Simulation summary

Crystal	Case	Theory	Remark	ZPE correction to the energy of the unreacted molecule next to the bond (relative to the free gas and bare glass) [eV]	Zero-point vibrational energy (ZPVE) correction to the saddle-point energy relative to the free molecule and the gas-free glass [eV]	Reaction-energy zero-point correction ΔZPE (free gas and pristine glass as reference) [eV]
organosilicate glass (SiCOH) with two methyl groups to three Si (modelled as Si27C18O45H54)	reaction Si-O + H2O → Si-OH + H-O of one molecule with one Si-O bond, at one 1.61 Å bond picked as typical, with the attacked Si bonded to 4 O, and the leaving O to 2 Si at an angle of 145° to the bond	r²SCAN+rVV10	the glass is a bond-switching model	0.08	0.02	0.10